- triclinic MgBe₃P₂N₆ (P1): DFT (PBEsol) B_0 205 GPa
- Cu3Co (Pmmm): r2SCAN-L E_f 0.13 eV atom⁻¹
- tetragonal LaFe₂Ge₂ (I4/mmm): DFT-LDA atomic volume 16.3 Å³ per atom
- triclinic Ta₂AgCl₁₂ (P1̄): DFT-LDA atomic volume 22.4 Å³ per atom
- monoclinic SrZn₂Cl₄F₂ (C2/m): AM05 (remark: doubtful: it includes the strain energy of another functional's geometry) alloy formation enthalpy from the C2/m parent compounds SrZn₂F₆ and SrZn₂Cl₆ 53.13 meV per atom
- rhombohedral SrB₂PtO₆ (R3̄), (112̄0) biaxial strain, ε = +3%: DFT (PBEsol) static relative permittivity 9.3
- Sr2FeTaO6 (Fm-3m): DFT (PBEsol) (remark: not the ground state) softest optical mode frequency at q = 0 (negative if unstable) -130.8 cm^-1
- Ti3Te2 (I4/mmm): r2SCAN+D3(BJ) calculated bandgap 0.00 eV